Simulation summary

* Ni7Zn3(110) in C2/m, film 10.3 angstroms in thickness: HSE06 electronic DOS in a window of about ±0.2 eV centered on the Fermi energy 0.219 states/eV per atom, spin polarization near the Fermi level -3.39 %, largest local spin magnetic moment μ_spin 0.967 μ_B
* LaRhZn11 in P-1, neutral Zn vacancy (V_Zn) (next to 2 La, 1 Rh and 9 Zn), 26 atoms per supercell: SOGGA electronic DOS in a window of about ±0.4 eV centered on the Fermi energy 0.410 states/eV per atom
* ScIn in P4/mmm: r2SCAN electronic DOS in a window of about ±0.4 eV centered on the Fermi energy 0.800 states/eV per atom
* Ti3WRu2(110) in P4/mmm, film 6.5 angstroms in thickness: r2SCAN electron work function 4.66 eV
* Ti2Rh in I4/mmm: PBEsol electronic DOS in a window of about ±0.4 eV centered on the Fermi energy 0.629 states/eV per atom
* Au2Cu2Sn in P4/mbm: optB86b-vdW electronic DOS in a window of about ±0.4 eV centered on the Fermi energy 0.275 states/eV per atom
* NbRu3Co2Al4(110) in P4mm, film 8.5 angstroms in thickness: HSE06 electron work function 4.63 eV
* Ta2NiAl3 in P6_3/mmc: PBEsol average volume per atom 14.5 Å³/atom
* Ag2Zn5Al in I4/mmm, neutral Ag on the Al site (Ag_Al), 32 atoms per supercell: r2SCAN mean outward relaxation of the nearest neighbours around the defect 0.023 angstrom, max. displacement of host atoms 0.061 angstrom
* Rb4K2Fe2O5 in Cm: r2SCAN largest local spin magnetic moment μ_spin 3.398 μ_B
* T2-Ta5B2Si in I4/mcm, neutral B-on-Si antisite, 32-atom cell, from the pure elements: r²SCAN+rVV10+SOC (remark: doubtful: it includes the strain energy of another functional's geometry) E_form 1.56 eV
* MoWSi6C8 in Amm2: MACE-MPA-0 (machine-learned potential) G_Hill 93.48 GPa, Young's modulus E in the Hill approximation 239.2 GPa, maximum phonon frequency at Γ (simulation cell) 716.0 1/cm, ΔE_mix vs. Fmm2 MoSi3C4 and Fmm2 WSi3C4 -0.938 meV/atom, ν_VRH 0.280, longitudinal sound velocity vl (polycrystalline) 7.839 km/s